Formula; Symmetry; System; Functional; Remark; Result; experiment
Al3Sn3Zn6Zr4; #69; -; OFR2; doubtful: it includes the strain energy of another functional's geometry; enthalpy of formation -0.38 eV atom⁻¹; -
MgPdY; #62; (001) surface plane, t_film = 4.3 Å; r2SCAN meta-GGA; -; E_vac − E_F 2.62 eV; -
Sc3Cu2Ga9; C2/m; Hf substituting for Sc (next to 2 Cu and 10 Ga), 1 in 6; r2SCAN meta-GGA; -; density of electronic states g(E) within roughly 0.4 eV on either side of the Fermi level 0.305 states/eV per atom; -
ordered Zr0.4Ti0.6C; #71; (001) surface plane, t_film = 7.9 Å; r2SCAN meta-GGA; -; surface energy per unit area 3.41 J/m²; -
BeZn2SeTe2; P3m1; -; DFT (PBEsol); -; Debye temperature from elastic constants 267.4 K; -
InOSr3; #51; neutral oxygen vacancy, 30-atom supercell; SOGGA; -; density of electronic states g(E) within roughly 0.4 eV on either side of the Fermi level 0.649 states/eV per atom; -
Pd3PtGe2; C2/c; Bi substituting for Ge, 1 in 8; DFT (PBEsol); -; "lattice parameter a 7.627 Å; cell parameter along the b axis 12.75 Å; c-axis length 5.469 Å; mean dopant–neighbour distance over the 9 closest atoms 2.856 Å; lattice volume change on a per-atom basis 2.380 %"; -
CuRhTi; #107; (110) surface plane, t_film = 6.7 Å; r2SCAN meta-GGA; -; E_vac − E_F 4.53 eV; -
ScW; P4/nmm; (100) surface, 11.2 Å film; r²SCAN+SOC; -; theoretical energy gap 0.00 eV; -
Ag3AsS4; Pmn21; (100) surface, 3.9 Å film; r2SCAN meta-GGA; -; E_vac − E_CBM 3.84 eV; -
stibnite diantimony trisulfide; -; -; PBEsol+D3(BJ); -; theoretical energy gap 1.22 eV; band gap 1.72 eV (stibnite)
double perovskite La2MgO6Pt; -; -; DFT (PBEsol); -; "hole effective mass m_h* harmonically averaged over directions 1.949 m₀; arithmetic mean of the Voigt and Reuss shear moduli 65.42 GPa; Young's modulus E in the Hill approximation 172.2 GPa; isotropic Poisson ratio (VRH) 0.316; longitudinal sound speed in the polycrystalline material 5.516 km/s"; -
CaH4Pt; #71; (100) surface plane, t_film = 9.6 Å; HSE06 hybrid DFT; -; theoretical E_g^dir 2.353 eV; -
Br10CoY6; #2; (001) surface plane, t_film = 8.4 Å; HISS; -; max. atomic spin moment m_s 1.331 μ_B; -
Ni2Sc2Zn; #71; (010) surface plane, t_film = 10.2 Å; mBEEF; -; density of electronic states g(E) within roughly 0.2 eV on either side of the Fermi level 0.795 states/eV per atom; -
monoclinic indium orthovanadate; #12; indium-site silver (site 2 of 2), 1 in every 4 substituted; DFT (PBEsol); -; substitutional energy 5.18 eV; -